Simulation summary

Calculations on gadolinium-doped HfO2 in the polar Pca2_1 phase, Gd on 6.25% of cation sites with compensating V_O on 1.56% of O sites ((111) film, εxx = εyy = -1%, single SQS cell (Hf30Gd2O63)) with r²SCAN+rVV10 (remark: not checked against measurements) yield a lattice constant a of 5.223 Å, a lattice constant b of 5.020 Å and a lattice constant c of 5.068 Å.
Calculations on Pt on Mg's site in MgO [Fm-3m] (in its lowest form at each charge) with DD-r²SCAN (remark: the supercell may bias an open shell's anisotropy; not checked against measurements) yield an isotropic principal value of the elastic dipole (positive if it expands the crystal) (charge 0) of 8.5 eV.
Calculations on the silicon self-interstitial (Si_{i}) in dinickel silicide [Pnma] with RPBE + transition-state theory with r²SCAN vibrations (remark: the same calculation in r2SCAN missed its lab check on diffusion in compounds; its lowest form is Si on Ni's site plus Ni interstitial) yield a log10 of the defect's own diffusion coefficient in cm²/s at 300 °C (along c) of -8.0.
With RPBE, we obtain for hcp Ru (10-11)[1-210] symmetric tilt grain boundary containing W (1 solute atom per 0.66 nm²) (remark: only its sign in r2SCAN was checked against measurements) a Rice-Wang change in the work of separation per solute atom (negative if embrittling) (solute at its most stable site on either fracture surface) of -0.09 eV.